Formula; Space group; Case; Theory; Result
Al₆As₅Sb; P3m1, trigonal; at the lattice parameters of Ga₆As₅Sb; M06-2X; calculated energy gap 3.37 eV
Cd4SSe2Te; R3m; -2% biaxial strain in the (10-10) plane; DFT (r2SCAN); V/N 28.9 Å3/atom
ZrNbW2Ge2; P4mm; -; DFT (r2SCAN); "mass per unit volume 11.30 g/cm3; average nearest-neighbour interatomic distance 2.700 Å; a-axis length 3.767 Å; c lattice constant 7.215 Å; average of the 8 shortest interatomic distances from the W site 2.690 Å"
Ir₂SnPb₃; Pn3̄m, cubic; +4.5% shear deformation between [001] and [110]; GAM; frequency of the lowest Γ-point optical mode (negative values denote imaginary frequencies) 43.60 cm-1